Calculated properties

DFT (r2SCAN) predicts that an yttrium–copper defect pair ($\mathrm{Y_{Hf}}$–$\mathrm{Cu_{i}}$) in monoclinic hafnium oxide (charge 0, atom: Y with 7 O at 2.17 to 2.33 Å, part of the defect) has a ground-state Bader charge of Y of 2.23 e.

LAK on r²SCAN+rVV10 geometries gives 2H-phase MoTe$_2$ (P63/mmc) with 2% V-for-Mo substitution (dopant concentration 2.6×10²⁰ cm⁻³) (bulk layered structure, periodically repeated neutral impurities, r2SCAN+rVV10 lattice of the pure host, spin-orbit coupling not included) (remark: the same calculation in HSE06 missed its lab check) a Drude effective mass for an equal density of holes in the rigid bands of the undoped host of 1.13 mₑ and a bare plasma energy for the same number of holes in the rigid bands of the undoped host of 0.562 eV.

PBE0-D3(BJ)//ωB97X-D3(BJ) predicts that the product complex of the gas-phase protolysis Rh(CH2CHCHCH2)Cp + CH3OH → Rh(CH2CHCHCH2)(CH3O) + CpH (singlet) (remark: not checked against measurements) has an enthalpy at 298 K with respect to the infinitely separated reactants of 93.5 kJ/mol.

PBE0-D3(BJ)/SMD//B3LYP-D4 predicts that the cleavage of the Si–O bond by aqueous F⁻ in the SiF$_3$-OSi(OH)$_3$ cluster model of SiO$_2$ (with 2 extra explicit water molecules and 1 M etchant, via an associative route) (remark: this method missed its lab check; in ωB97M-V/SMD it lies below a neighboring minimum, so is no barrier from that side) has a free energy of the Si–O bond-breaking transition state TS4 relative to the isolated reactants at 25 °C of -13.1 kJ/mol.

hybrid DFT (HSE06) gives a carbon–fluorine defect pair ($\mathrm{C_{O}}$–$\mathrm{F_{O}}$) in ordered Hf$_{0.5}$Zr$_{0.5}$O$_2$ (space group Pc) (polar orthorhombic phase, Hf and Zr in alternate (001) planes, charge 0, spin 1/2, on the O site with 1 Hf and 2 Zr at a mean 2.11 Å and the O site with 2 Hf and 2 Zr at a mean 2.19 Å, about C1 symmetry, nucleus: O with 2 Hf at 2.07 to 2.12 Å and 1 Zr at 2.14 Å, 4.3 Å from the atom with the most spin) (remark: this charge is never the stable one) a Fermi contact hyperfine coupling a$_{iso}$ of ¹⁷O of -10.9 MHz, a ¹⁷O anisotropic hfi parameter (A∥ − a)/2 of -3.03 MHz, a nuclear quadrupole coupling constant of ¹⁷O of 1.78 MHz, an EFG asymmetry parameter η of 0.47, a spin-up minus spin-down electron count in the atom's Voronoi cell of 0.017 electrons and a s-orbital spin population in the atom's PAW sphere of 0.001 electrons.

a mean-field microkinetic model on r²SCAN+rVV10//rev-vdW-DF2 (worse than guessing on published processes) predicts that Mo(C$_6$H$_6$)$_2$/Si$_2$Cl$_6$/H$_2$ thermal ALD of MoSi$_2$ on Si-terminated hexagonal MoSi$_2$(10$\bar{1}$1) (doses: 10 Pa for 2 s then 100 Pa for 10 s then 100 Pa for 10 s, with 5 s purges) (remark: this model missed its lab check; the model has no sink for the precursor's carbon, so any that stays limits growth; some by-products' volatility is assumed; no growth of MoSi2; that may be false, as this functional puts deposition too far uphill; the lack of growth may be false, as a ligand can't leave in the model) has a net areal density of Mo atoms added per cycle at 100 °C of 0.00 atoms/nm², a net areal density of Si atoms added per cycle at 100 °C of 0.00 atoms/nm², a net areal density of Mo atoms added per cycle at 200 °C of 0.00 atoms/nm², a net areal density of Si atoms added per cycle at 200 °C of 0.00 atoms/nm², a net areal density of Mo atoms added per cycle at 300 °C of 0.00 atoms/nm² and a net areal density of Si atoms added per cycle at 300 °C of 0.0073 atoms/nm².

transition-state theory with Eckart tunneling on PW6B95-D3(BJ)//ωB97X-D3(BJ) predicts that the gas-phase protolysis Ti(CH3)2Cp2 + HI → Ti(CH3)Cp2I + CH4 (remark: the same calculation in ωB97M-V missed its lab check on rates) has a base-10 logarithm of the limiting high-pressure rate constant k$_∞$ in cm³ molecule⁻¹ s⁻¹ at 100 °C of -14.6, a base-10 logarithm of the limiting high-pressure rate constant k$_∞$ in cm³ molecule⁻¹ s⁻¹ at 200 °C of -14.6, a base-10 logarithm of the limiting high-pressure rate constant k$_∞$ in cm³ molecule⁻¹ s⁻¹ at 300 °C of -14.6 and a base-10 logarithm of the limiting high-pressure rate constant k$_∞$ in cm³ molecule⁻¹ s⁻¹ at 400 °C of -14.5.

rev-vdW-DF2 predicts that cyclo[CH(SiH)CHCHCHCH] adsorbed on Si-terminated HfSi(210) (axes b < c < a) has a sum of net atomic Bader charges over the adsorbate of -0.49 e, a ΔΦ upon adsorption (1 adsorbate per 1.07 nm²) of -0.38 eV and a highest harmonic wavenumber of the adsorbate of 3129 cm^-1.